DFT results

Within HSE06 on r2SCAN geometries, an O atom (bonded to 1 In and 2 Ga; 3.29 Å from the defect) at interstitial H (charge -1; as H on metal; nearest metals Zn at 1.7 Å, In at 1.8 Å, In at 2.8 Å, Ga at 3.3 Å and Zn at 3.5 Å) in melt-quenched amorphous InGaZnO₄ (quench rate 3 K/ps) (remark: such values missed their lab check; a learned potential made the glass; usually not the lowest form at this charge) is found to have a quadrupole coupling C_Q of ¹⁷O of 5.01 MHz.